HSE06-D3(BJ)//r2SCAN+rVV10 gives the reaction O-[C3H9Si]* + Ru(EtCp)(dmpd) → O-Ru(EtCp)* + [C3H9Si]dmpd (Ru(EtCp)(dmpd) = (2,4-dimethylpentadienyl)(ethylcyclopentadienyl)ruthenium) at a full inhibitor layer of (dimethylamino)trimethylsilane (bound by SiMe3(NMe2) + H* → SiC3H9* + C2H7N; 2.8 per nm²), less one molecule per cell, on a-SiO2 with an OH site density of 4.1 sites/nm² (A = 1.45 nm² per cell) (remark: not checked against measurements; a higher saddle may lie on the way; from a constrained structure, not a true saddle; one patch of a glass that a learned potential made; the slab has a lower form) a transition-state energy relative to the separated reactants of 2.15 eV and an activation energy from the adsorbed state of 3.02 eV.
rev-vdW-DF2//r2SCAN+rVV10 gives the reaction Hf(OtBu)4 → Hf(OtBu)3* + OtBu* (Hf(OtBu)4 = tetrakis(tert-butoxo)hafnium) at a full inhibitor layer of pyridine (bound by pyridine → pyridine*; 2.5 per nm²) on bare ruthenium(0001) (A = 1.57 nm² per cell) (remark: not checked against measurements; the inhibitors move aside, over an unknown barrier) a transition-state energy relative to the separated reactants of 1.32 eV, an activation energy from the adsorbed state of 2.29 eV, an increase in TS energy caused by the inhibitor, relative to the uninhibited surface, each at its best site of 2.98 eV and a reaction energy before product desorption, relative to the separated reactants of 0.54 eV.
HSE06-D3(BJ)//r2SCAN+rVV10 predicts that the reaction Hf(NMe2)4 → HfC8H24N4(H)* (in which the surface's O-H bond parts, with what it took from the surface in brackets; Hf(NMe2)4 = tetrakis(dimethylamido)hafnium) at a full inhibitor layer of bis(dimethylamino)dimethylsilane (bound by SiMe2(NMe2)2 + H* → SiC4H12N* + C2H7N; 1.7 per nm²) on a-HfO2 with an OH site density of 6.7 sites/nm² (A = 1.19 nm² per cell) (remark: not checked against measurements; one patch of a glass that a learned potential made) has a transition-state energy relative to the separated reactants of -0.33 eV, an activation energy from the adsorbed state of 0.70 eV and an increase in TS energy caused by the inhibitor, relative to the uninhibited surface, each at its best site of 2.15 eV.
optB88-vdW//r2SCAN+rVV10 predicts that the reaction [C11H19O2]* + RuO4 → [C11H19O2]O2RuO2* at a full inhibitor layer of 2,2,6,6-tetramethyl-3,5-heptanedione (enol) (bound by Hthd + NH2* → C11H19O2* + NH3; 1.7 per nm²) on amorphous Si3N4, surface groups: 4.3 NH2/nm² + 4.3 NH/nm² (A = 1.16 nm² per cell) (remark: not checked against measurements; its edge-sharing tetrahedra may be unusually reactive; one patch of a glass that a learned potential made; the slab has a lower form) has a transition-state energy relative to the separated reactants of 0.45 eV and a reaction energy before product desorption, relative to the separated reactants of -0.49 eV.